Simulation summary

Formula	System	Functional	Remark	Equilibrium charge state for any Fermi level position in the Si gap [e]
a Si vacancy near the interface of SiO2 on Si(111)	1.5 Å into the Si from interface 2, at a site bonded to 4 Si	r²SCAN	one site in one model; shallow levels aren't counted; includes a wider rearrangement of the stack	0.00